{"formula": "HfO₂/SiO₂/Si(001)", "case": "Si atom (bonded to 4 Si at 2.36 to 2.38 Å; 5.4 Å from the defect's centre; 1.7 Å into the Si from the Si/SiO2 interface at the channel's upper face) at interstitial H (charge -1; 0.9 Å into the amorphous SiO2 from the Si/SiO2 interface at the channel's upper face) in a stack", "xc": "r²SCAN ΔSCF on HSE06 geometries", "remark": "atoms' shifts narrowly missed their lab check; one small model of the interface; the frozen core made Si's shifts 12% too large in test molecules", "Si 2p core-level shift relative to the same atom in the defect-free structure [eV]": -0.32}
{"formula": "Si₃N₄/GaN (polar faces)", "case": "Si atom (bonded to 3 N at 1.75 to 1.77 Å and 1 Si at 2.46 Å; 1.8 Å from the defect's centre; 2.2 Å into the amorphous Si3N4 from the interface at the Ga face (0001) of GaN) at an N vacancy (charge +1; 1.5 Å into the amorphous Si3N4 from the interface at the Ga face (0001) of GaN) in a stack", "xc": "r²SCAN ΔSCF on HSE06 geometries", "remark": "atoms' shifts narrowly missed their lab check; one small model of the interface; a bond of the stack has broken; the frozen core made Si's shifts 12% too large in test molecules", "Si 2p CLS vs. mean BE inside defect-free a-Si₃N₄ [eV]": -0.32}